Mn₂Ca₃O₇ (#63) (-3.6% biaxial strain parallel to (001)) was studied in DFT (PBEsol) (remark: doubtful: the gap is so narrow that the bands may be inverted), where its m_e* equals 0.80 mₑ.

CdInGaO4 (Imma) (-1.5% biaxial strain in the (100) plane) was studied in DFT (PBE), where its m_e* equals 0.17 mₑ.

Within optB88-vdW, InGaO3 (R32) (-1.5% biaxial strain in the (11-20) plane) is found to have a m_e* of 0.17 mₑ.

ZnSn₅O₆ (#99) was studied in PBE+D3(BJ), where its m_e* equals 0.36 mₑ.

Sc2GaAl2P5 (Imm2) was studied in DFT (PBEsol), where its m_e* equals 0.84 mₑ.

Al₃As₂Sb (#44) was studied in DFT (PBE), where its m_e* equals 0.33 mₑ.

Na2Li2OSe (R-3m) was studied in DFT (PBEsol), where its m_e* equals 0.31 mₑ.

Within DFT-LDA, Al₂GaIn₃P₆ (#156) is found to have a m_e* of 0.13 mₑ.

Within DFT (PBE), TiZrPb₂O₆ (#160) (-0.5% biaxial strain parallel to (0001)) is found to have a m_e* of 1.41 mₑ.

Within rev-vdW-DF2, LiCl (#225) (at 3 GPa) is found to have a m_e* of 0.43 mₑ.

Within DFT (PBE), Li₇AuO₄ (#166) (at 8 GPa) is found to have a m_e* of 1.11 mₑ.

Within DFT (PBE), CdZnTe2 (P3m1) (-2% uniaxial strain along [11-20]) is found to have a m_e* of 0.06 mₑ.

ZrHfF₈ (#3) was studied in PBE+D3(BJ) (remark: doubtful), where its m_e* equals 5.03 mₑ.

AuNaC₂N₂ (#148) (-1% biaxial strain parallel to (0001)) was studied in r2SCAN meta-GGA, where its m_e* equals 0.24 mₑ.

Within GLLB-SC, Ta₂ScAlO₈ (#3) is found to have a m_e* of 1.74 mₑ.

Within DFT (PBE), NbLuO₄ (#65) (at 1.5 GPa) is found to have a m_e* of 0.84 mₑ.